r2SCAN+rVV10 run on Si(100)-(2×1) with coadsorbed NH2 and H (one pair per dimer, all NH2 along one edge of the dimer row), band of the symmetric C-H stretch of CH3 bonded to Si (3 modes per cell) at the reacting site after the step N-H* + SiMe3(NMe2) → N-SiMe3* + HNMe2, 1.2 nm² cell (remark: the product may have lower forms) finished: lower end of the band's harmonic frequency range = 2999 cm-1, harmonic wave number of the uppermost mode in the band = 3014 cm-1
r2SCAN+rVV10 run on amorphous SiO2 surface carrying 4.1 × 10¹⁴ OH/cm², band of the twist of CH2 bonded to C and N (mixed with the rock of CH3 bonded to C; 3 modes per cell) at the reacting site after the step O-H* + Hf(NEtMe)4 → O-Hf(NEtMe)3* + HNEtMe, 1.5 nm² cell (remark: such values missed their lab check in r2SCAN+rVV10; one small patch, and a learned potential made the glass; the product may have lower forms) finished: lower end of the band's harmonic frequency range = 1288 cm-1, harmonic wave number of the uppermost mode in the band = 1329 cm-1